Simulation summary

r2SCAN on r2SCAN+rVV10 geometries predicts that a surface N atom (bonded to H and Al, and to C of the adsorbate; accepting 2 H bonds from N, donating an H bond to N; level with the adsorbate-free surface's top heavy atom; one of 2 alike) beside reacted hexafluorobutadiene (split into C4HF5 (with H from the slab, on N) and F (with no bond to the surface)) on AlN(0001) with 75% NH2 and 25% NH3 on the top-layer Al sites (surface concentration Γ = 1.00 nm⁻²) (remark: the slab has an unscreened polarization field; other products may be lower) has a net Bader charge of the nitrogen atom in the ground state of -1.62 e, a q_Bader(N) with the core hole (hole charge included) of -1.39 e and an initial-state N 1s CLS range over like atoms (max − min) of 0.09 eV.
rev-vdW-DF2//r2SCAN+rVV10 predicts that the reaction AsH3(g) → AsH2* + H* (dissociative adsorption) at the two atoms of one dimer (bare As and bare As) on bare c(4×4)β-reconstructed GaAs(001) surface (dimer in the middle position of its block, in-plane cell area 1.28 nm²) (remark: not checked against measurements) has an energy of adsorption before reaction, with negative values for bound states of -0.24 eV.
r2SCAN-D4//ωB97X-D3(BJ) predicts that the gas-phase ion-pair formation e⁻ + PMe2(NHtBu) → PMe2⁻ + NHtBu⁺ (rearranged) + e⁻ (remark: not checked against measurements) has a thermodynamic energy threshold E_thr at 0 K of 7.50 eV.
LAK on r2SCAN geometries gives an In atom (bonded to 6 O; 3.99 Å from the defect) at an O vacancy holding two H (charge 0; as two H on metals; the missing O was bonded to 1 In and 2 Ga; nearest metals Ga at 1.6 Å, In at 2.2 Å, Ga at 2.5 Å, Zn at 2.9 Å and Ga at 3.6 Å) in low-density a-InGaZnO4 (ρ = 5.53 g/cm³) (remark: such values missed their lab check, which had only other elements; a learned potential made the glass) a C_Q (e²qQ/h) of ¹¹⁵In of 213 MHz.
transition-state theory on r2SCAN-D4//PBE0-D3(BJ) gives the gas-phase reaction Mg(Me-amd)2 + H2O → Mg(OH)(Me-amd) + HMe-amd (Me-amd: N,N'-dimethylacetamidinato) (remark: not checked against measurements; the saddle lies below the separated products; the reactants first form a complex; the barrier from the reactants' complex may be much higher) a log10 of the effective first-order rate constant in s⁻¹ for 100 Pa of coreactant at 200 °C of 3.7, a log10 of the effective first-order rate constant in s⁻¹ for 100 Pa of coreactant at 300 °C of 4.7 and a log10 of the effective first-order rate constant in s⁻¹ for 100 Pa of coreactant at 400 °C of 5.4.
RPBE//r2SCAN+rVV10 gives an inhibitor layer of 1-octanethiol (bound by OctSH → C8H17S* + ½ H2) on clean Mo(110) (1.54 nm² supercell) (remark: r2SCAN+rVV10 missed its lab check on layers' densities and losses) an incremental reaction energy per molecule from 0 to 0.7 molecules per nm² of -1.33 eV, an incremental reaction energy per molecule from 0.7 to 1.3 molecules per nm² of -1.32 eV, an incremental reaction energy per molecule from 1.3 to 2 molecules per nm² of -1.08 eV, an incremental reaction energy per molecule from 2 to 2.6 molecules per nm² of -1.45 eV, an incremental reaction energy per molecule from 2.6 to 3.3 molecules per nm² of -1.18 eV and an incremental reaction energy per molecule from 3.3 to 3.9 molecules per nm² of -1.11 eV.
PBE0-D3(BJ)//ωB97X-D3(BJ) predicts that the gas-phase dissociative ionization e⁻ + PMe2(NEt2) → PMe2 + NEt2⁺ (rearranged) + 2 e⁻ (remark: not checked against measurements) has a thermodynamic energy threshold E_thr at 0 K of 7.93 eV.
ωB97X-D3(BJ) predicts that gaseous GaHFCl⁻ (doublet, anion of: chlorofluorohydridogallium) has an interatomic distance d(Ga-H) of 1.619 Å, an interatomic distance d(Ga-F) of 1.836 Å, an interatomic distance d(Ga-Cl) of 2.295 Å, a θ(Cl–Ga–F) of 105 °, a θ(Cl–Ga–H) of 108 ° and a θ(F–Ga–H) of 108 °.
scalar-relativistic MP2 predicts that a free pair of neutral nitrogen and neon atoms (head-on approach along the lowest potential curve found, at the stated c.m. energy) (remark: not checked against measurements) has a turning-point distance for a collision energy of 1000 eV of 0.2641 Å and a turning-point distance for a collision energy of 3000 eV of 0.1447 Å.
r2SCAN predicts that a Ga atom (bonded to 4 O; 3.68 Å from the defect) at an O vacancy holding one H (charge -1; as H on metal; the missing O was bonded to 3 In; nearest metals In at 1.4 Å, In at 2.1 Å, In at 2.3 Å, Zn at 2.9 Å and Zn at 3.3 Å) in In-Ga-Zn oxide (amorphous, 4:2:3 metal atomic ratio) (remark: not checked against measurements; a learned potential made the glass; it may ionize in a larger cell; metals trap two of the electrons, and in HSE06 such forms are almost never as stable as charge +1; without the cell's charged background, about 0.2 eV higher per unit of positive charge; with the core hole its sign may differ) has an initial-state Ga 1s core-level shift (CLS) from the mean Ga binding energy in the defect-free film of 0.10 eV and an initial-state Ga 1s core-level binding energy shift relative to the same atom in the defect-free structure of -0.02 eV.
r2SCAN + transition-state theory with a kT/h prefactor gives near-interface regular Ge-Ge bond in GeO2 on Ge(001) (1.1 Å into the Ge from interface 1, total charge 0, reaction: Ge-Ge + HF → Ge-F + H-Ge) (remark: one path at one site in one model; more than one step, with one saddle converged; not checked against measurements) a base-10 logarithm of the zero-point-corrected forward rate in s⁻¹ at 125 °C of -16.4, a base-10 logarithm of the zero-point-corrected forward rate in s⁻¹ at 400 °C of -4.2, a zero-point-corrected log10 of the reverse reaction rate in s⁻¹ at 125 °C of -1.5 and a zero-point-corrected log10 of the reverse reaction rate in s⁻¹ at 400 °C of 4.6.
scalar-relativistic MP2 gives a free pair of neutral cobalt and tin atoms (head-on approach along the lowest potential curve found, at the stated c.m. energy) (remark: not checked against measurements; less sure, as one determinant describes the pair poorly; far from CCSD(T), as second order isn't enough) a turning-point distance for a collision energy of 1 eV of 1.976 Å and a turning-point distance for a collision energy of 3 eV of 1.677 Å.
CCSD(T) with measured sublimation enthalpies predicts that the reaction Ir(EtCp)(CO)2(g) + 1/2 O3(g) → Ir(s) + cyclo[C(CHCH3)CHCHCHCH](g) + 2 CO(g) + 1/2 O2(g) + 1/2 H2O(g) has a heat of reaction at 298 K (ΔH) of 0.08 eV.
a collision-limit estimate on ωB97M(2)//PBE0-D3(BJ) predicts that the gas-phase reaction SnCl3(acac) → SnCl2(acac) + Cl (acac: acetylacetonato) (remark: not checked against measurements) has an upper-limit estimate of log10(k_∞ / s⁻¹) at T = 200 °C of -21.1, an upper-limit estimate of log10(k_∞ / s⁻¹) at T = 300 °C of -14.4 and an upper-limit estimate of log10(k_∞ / s⁻¹) at T = 400 °C of -9.8.
r2SCAN with HSE06 band edges predicts that a P_{La} center in A-La2O3 (remark: r2SCAN misplaces the host's 4f levels; the host's gap may be too narrow) has a transition level ε(2+/0) measured from the VBM of 3.70 eV and a transition level ε(2+/0) measured down from the CBM of 1.58 eV.
RPBE//rev-vdW-DF2 predicts that (CH3)3CNH2 adsorbed on N/Ti-terminated TiN(100) (remark: the same calculation in rev-vdW-DF2 missed its lab check) has an E_ad (negative = bound) of -0.10 eV and a formation energy relative to CH4(g), NH3(g) and H2(g) of 3.23 eV.